HISS predicts that an O vacancy with 2 La substituting for 2 neighboring Hf near the a-HfO2/a-In2O3 interface (depth in a-HfO2 = 0.0 Å, relative to interface 1) (remark: one site in one model; the defect moves or rebonds away from this site; the same calculation in HSE06 missed its lab check) has a transition level above valence band of amorphous In2O3 (+2/0) of 1.59 eV.